Computed values

formula	symmetry	method	remark	result
FeSeS	P2$_1$/c	DFT-r2SCAN	-	nearest neighbours (Fe–S) 2.24 Å; nearest neighbours (Fe–Se) 2.34 Å
BaMg$_2$In$_3$	Cmcm	DFT-r2SCAN	-	states at the Fermi level 0.56 per eV per atom
CsErSiS4	P212121	r2SCAN+rVV10	-	mean Bader charge (Cs) 0.84 e; mean Bader charge (Er) 2.00 e; mean Bader charge (Si) 2.71 e; mean Bader charge (S) -1.39 e
Sr$_3$Ir$_2$Ge$_2$	Pbcm	DFT-r2SCAN	-	plasma frequency 1.89 eV; rms Fermi velocity 2.86 ×10⁵ m/s; resistivity times mean free path 42.4 ×10⁻¹⁶ Ω m²; lowest plasma frequency 1.26 eV; highest plasma frequency 2.24 eV; resistivity times mean free path along best axis 35.1 ×10⁻¹⁶ Ω m²
HgInBr	P4/nmm	r2SCAN+rVV10	-	field gradient Vzz (In) -4.50 ×10²¹ V/m²; field gradient's asymmetry (In) 0.00; quadrupole coupling size (In) 84.0 MHz; highest NQR line (In) 14.0 MHz; field gradient Vzz (Br) -2.16 ×10²¹ V/m²; field gradient's asymmetry (Br) 0.00
MgScAlO$_4$	R3m	r2SCAN with spin–orbit coupling	-	valence spin splitting 9 meV; conduction spin splitting 0.00 meV
(NH$_4$)$_2$CrF$_5$·6H$_2$O	P$\bar{3}$c1	r2SCAN+U+rVV10	-	bulk modulus 29 GPa
SrPd$_4$Sn$_2$	I4/mcm	DFT-r2SCAN	-	width of hyperbolic range 0.00 eV; mean interband ε2 from 800 to 2500 nm 32
UTiF$_6$	Immm	r2SCAN+U	-	electron effective mass 3.30 m_e
NaMn$_2$CrCl$_8$	P2/m	r2SCAN+U	-	magnetic moment 1.1 μB/atom
Ti$_2$Co$_3$Sn	P$\bar{3}$m1	DFT-r2SCAN	metallic, and in good metals electrons carry most of the heat	bulk over shear modulus 1.75; longitudinal sound speed 6.14 km/s; transverse sound speed 3.49 km/s; mean sound speed 3.88 km/s; Debye temperature 483 K; minimum lattice thermal conductivity 1.3 W/(m K)
Zr$_2$Rh$_2$BiSb	Pm	DFT-r2SCAN	-	formation energy -1.0 eV/atom
ordered Ba$_{0.5}$Sr$_{0.5}$Mg$_{0.5}$Zn$_{0.5}$	F$\bar{4}$3m	DFT-r2SCAN	-	interband ε2 (0.5 eV) 65; interband ε2 (0.75 eV) 39; interband ε2 (1 eV) 18; interband ε2 (1.25 eV) 13; interband ε2 (1.5 eV) 12; interband ε2 (2 eV) 12
BiPtGaO6	P-31c	DFT-r2SCAN	-	shear modulus 84.5 GPa; Young's modulus 214 GPa; Poisson ratio 0.26; density 9.14 g/cm³; hydrostatic bulk modulus 146 GPa; universal anisotropy index 0.52
PuNiIr	Imma	DFT-r2SCAN	-	unscreened plasma energy of free electrons 3.05 eV; least unscreened plasma energy over polarisations 2.83 eV; lowest plasmon 14.36 eV; plasmonic quality −ε1/ε2 at 633 nm 0.32; sunlight absorbed by an opaque piece 37 %; daylight through a 10 nm film 20 %
Fr$_2$CaAt$_4$	I4/mmm	r2SCAN+rVV10	-	field gradient Vzz (Fr) -3.17 ×10²¹ V/m²; field gradient's asymmetry (Fr) 0.00; field gradient Vzz (Ca) -0.43 ×10²¹ V/m²; field gradient's asymmetry (Ca) 0.00; quadrupole coupling size (Ca) 0.421 MHz; highest NQR line (Ca) 0.090 MHz